DFT results

r²SCAN gives an extra C atom in amorphous Ru72B28 (in one cell, at the highest saddle of the easiest endless path, with nearby atoms Ru 1.92, Ru 1.96, Ru 2.01, Ru 2.03, Ru 2.05 Å away) (remark: a learned potential made the glass; no mode is imaginary here, as the unstable one also moves the host) a vibration frequency of the softest of the three carbon modes in a static host of 314 cm-1, a median of the three carbon vibration frequencies in the frozen-host approximation of 585 cm-1 and a wavenumber of the highest of three localised carbon modes in a rigid host of 792 cm-1.